Calculated properties

| crystal | theory | elastic shear modulus [GPa] | Young's modulus of elasticity [GPa] | measured |
|---|---|---|---|---|
| Bf-TiB | r²SCAN | 203 | 463 | TiB (phase not stated): Young's modulus 371 GPa (reinforcing phase in titanium alloy) |